Computed values

Au<sub>8</sub>Mg<sub>3</sub> (space group C2/m) by r²SCAN -> computed band gap 0.00 eV
Pt3Rh2CuAl6 (space group Cmmm) by r²SCAN -> ρ<sub>calc</sub> 10.21 g/cm3, average nearest-neighbor distance 2.619 Å, unit-cell parameter a 5.743 Å, lattice parameter b 17.53 Å, cell length c 3.283 Å, ⟨d<sub>NN</sub>⟩ (Rh site, 14-fold coordination) 2.797 Å